When a (111)-oriented surface of atokite (SnPd3) is calculated with DFT-LDA, the E_surf is 1.57 J m⁻².
We ran r2SCAN meta-GGA on In2MgCu2S5 (space group C222_1) and found that its formation energy per atom is -0.84 eV/atom.